Simulation summary

| Crystal | Space group | Theory | Cell volume per atom [Å3/atom] |
|---|---|---|---|
| hexagonal N3SnSr2Y | P63mc, #186 | r2SCAN meta-GGA | 18 |
| cubic AlAuLiSc | F-43m, #216 | r2SCAN meta-GGA | 16 |
| monoclinic Li2NbO6Ru | P2/c, #13 | r2SCAN meta-GGA | 11 |
| trigonal Li4Mo5N12V3 | P321, #150 | r2SCAN meta-GGA | 9 |